Compound  System  Functional  Remark  ⁶⁷Zn C_Q [MHz]
a-InZnO (In:Zn = 1:5)  Zn atom (bonded to 4 O; 3.58 Å from the defect) at interstitial H (charge -1; as H on metal; nearest metals Zn at 1.7 Å, In at 1.9 Å, In at 2.8 Å, Zn at 2.8 Å and Zn at 2.9 Å)  LAK on r2SCAN geometries  such values missed their lab check; a learned potential made the glass; usually not the lowest form at this charge  12.9